Simulation summary

* Rb2ZrO3 in C2/m: DFT (r2SCAN) cell volume per atom 17.0 Å³ per atom
* Cr2BiLiO8 in R3, #146: r²SCAN+rVV10 cell volume per atom 15.1 Å³ per atom